Simulation summary

According to HSE, monoclinic CuNbO3 (space group C2/m) (uniaxial strain ε = +1.5% along [100]) has a longest O–neighbour distance in the first coordination sphere of 2.051 angstrom and a ⟨ε⊥⟩ of -0.318 %.